{"formula": "NbSi2C3", "sg": "P3m1", "case": "-3.6% biaxial strain in the (11-20) plane", "xc": "PET-OMat-S (machine-learned potential)", "energy relative to the unstrained structure [meV atom⁻¹]": 41.65, "average in-plane stress (tensile positive) [GPa]": -16.02}
{"formula": "O7 P2 V1", "sg": "P2₁, #4", "case": "-1.2% equibiaxial strain in (100)", "xc": "SevenNet-0 (machine-learned potential)", "energy relative to the unstrained structure [meV atom⁻¹]": 1.365, "average in-plane stress (tensile positive) [GPa]": -1.403}
{"formula": "Al1 As2 Ga1", "sg": "C222, #21", "case": "+1.5% equibiaxial strain in (010)", "xc": "PET-OMAD-S (machine-learned potential)", "energy relative to the unstrained structure [meV atom⁻¹]": 3.037, "average in-plane stress (tensile positive) [GPa]": 1.405}
{"formula": "Mg3 O4 Zn1", "sg": "P4/mmm, #123", "case": "-1.5% [001] uniaxial strain", "xc": "revPBE+D3(BJ)", "energy relative to the unstrained structure [meV atom⁻¹]": 2.171, "uniaxial stress σ (positive in tension) [GPa]": -4.901}
{"formula": "SiO2", "sg": "P6222", "case": "+1.5% uniaxial strain along [1-100]", "xc": "r2SCAN", "energy relative to the unstrained structure [meV atom⁻¹]": 1.276, "uniaxial stress σ (positive in tension) [GPa]": 2.068}
{"formula": "Hf2 Nb1 Sc1", "sg": "Pmm2, #25", "case": "-1% equibiaxial strain in (001)", "xc": "SevenNet-0 (machine-learned potential)", "remark": "doubtful: it relaxed to a cell whose proportions differ from the given one's by over 8%", "energy relative to the unstrained structure [meV atom⁻¹]": 0.864, "average in-plane stress (tensile positive) [GPa]": -0.605}
{"formula": "Cu1 In1 O2", "sg": "R3m, #160", "case": "+1.5% [112̄0] uniaxial strain", "xc": "PET-OMAD-S (machine-learned potential)", "energy relative to the unstrained structure [meV atom⁻¹]": -0.426, "uniaxial stress σ (positive in tension) [GPa]": -0.715}
{"formula": "O6 Si2 Zr1", "sg": "C222, #21", "case": "+2% [100] uniaxial strain", "xc": "rigid-ion Morse (force field)", "energy relative to the unstrained structure [meV atom⁻¹]": 2.026, "uniaxial stress σ (positive in tension) [GPa]": 1.851}
{"formula": "Bi1 Ge2 Sb3 Te8", "sg": "Cm, #8", "case": "-3% [010] uniaxial strain", "xc": "r2SCAN", "energy relative to the unstrained structure [meV atom⁻¹]": 3.929, "uniaxial stress σ (positive in tension) [GPa]": -1.462}
{"formula": "Hf1 O6 Pb2 Zr1", "sg": "P4mm, #99", "case": "-1% equibiaxial strain in (100)", "xc": "PBEsol", "energy relative to the unstrained structure [meV atom⁻¹]": 2.781, "average in-plane stress (tensile positive) [GPa]": -3.047}
{"formula": "InGa3O6", "sg": "Cm", "case": "-3% biaxial strain in the (010) plane", "xc": "PBE", "energy relative to the unstrained structure [meV atom⁻¹]": 19.00, "average in-plane stress (tensile positive) [GPa]": -8.717}
{"formula": "Al1 In1 O3", "sg": "R3m, #160", "case": "-1% equibiaxial strain in (112̄0)", "xc": "AM05", "energy relative to the unstrained structure [meV atom⁻¹]": 2.024, "average in-plane stress (tensile positive) [GPa]": -2.929}
{"formula": "Ga1 S1", "case": "two-dimensional structure, under an in-plane biaxial strain of +1.2%", "xc": "LDA", "energy relative to the unstrained structure [meV atom⁻¹]": 2.729, "avg. in-plane σ_2D (tension > 0) [N/m]": 1.296}
{"formula": "B1 Re3", "sg": "Cmcm, #63", "case": "-0.5% [100] uniaxial strain", "xc": "PET-MAD-S 1.6 (machine-learned potential)", "energy relative to the unstrained structure [meV atom⁻¹]": 0.318, "uniaxial stress σ (positive in tension) [GPa]": -1.625}
{"formula": "Br1 Cl3 Li4", "sg": "C2/m, #12", "case": "+2.4% biaxial strain parallel to (010), zero out-of-plane strain", "xc": "PET-OMat-S+D3(BJ) (machine-learned potential)", "energy relative to the unstrained structure [meV atom⁻¹]": 4.884, "average in-plane stress (tensile positive) [GPa]": 1.840}
{"formula": "As3 In5 P2", "sg": "Imm2, #44", "case": "+0.75% equibiaxial strain in (010)", "xc": "r2SCAN", "energy relative to the unstrained structure [meV atom⁻¹]": 1.143, "average in-plane stress (tensile positive) [GPa]": 0.904}
{"formula": "Ge3Si", "sg": "P3m1", "case": "+1.8% shear strain between [1-100] and [0001]", "xc": "GFN1-xTB (tight binding)", "energy relative to the unstrained structure [meV atom⁻¹]": 0.685, "shearing stress [GPa]": 0.502}
{"formula": "Cr5 Fe1 Se3 Te3", "sg": "P3m1, #156", "case": "-1.5% biaxial strain parallel to (0001), zero out-of-plane strain", "xc": "PET-OMat-S (machine-learned potential)", "energy relative to the unstrained structure [meV atom⁻¹]": 4.528, "average in-plane stress (tensile positive) [GPa]": -1.475}
{"formula": "Pt5InAs", "sg": "P4/mmm", "case": "+3% biaxial strain in the (100) plane, other dimensions held", "xc": "MACE-MPA-0 (machine-learned potential)", "energy relative to the unstrained structure [meV atom⁻¹]": 34.79, "average in-plane stress (tensile positive) [GPa]": 10.10}
{"formula": "H2 Na1 O2 Rb1", "sg": "Pm, #6", "case": "-2% [001] uniaxial strain", "xc": "PBE", "energy relative to the unstrained structure [meV atom⁻¹]": 0.563, "uniaxial stress σ (positive in tension) [GPa]": -0.475}
{"formula": "tetragonal BaTiO₃", "sg": "P4mm, #99", "case": "-0.75% equibiaxial strain in (001)", "xc": "rigid-ion Morse (force field)", "remark": "doubtful", "energy relative to the unstrained structure [meV atom⁻¹]": 0.965, "average in-plane stress (tensile positive) [GPa]": -1.625}
{"formula": "Ag1 Cu1 Se3 Sn1", "sg": "Cm, #8", "case": "-0.75% [100] uniaxial strain", "xc": "MACE-MPA-0 (machine-learned potential)", "energy relative to the unstrained structure [meV atom⁻¹]": 0.229, "uniaxial stress σ (positive in tension) [GPa]": -0.374}
{"formula": "S2 W1", "case": "two-dimensional structure, under an in-plane biaxial strain of -1%", "xc": "GFN1-xTB (tight binding)", "energy relative to the unstrained structure [meV atom⁻¹]": 2.647, "avg. in-plane σ_2D (tension > 0) [N/m]": -1.456}
{"formula": "HfNCl", "sg": "R-3m", "case": "+0.8% biaxial strain in the (0001) plane", "xc": "PET-OMAD-S+D3(BJ) (machine-learned potential)", "energy relative to the unstrained structure [meV atom⁻¹]": 1.810, "average in-plane stress (tensile positive) [GPa]": 2.213}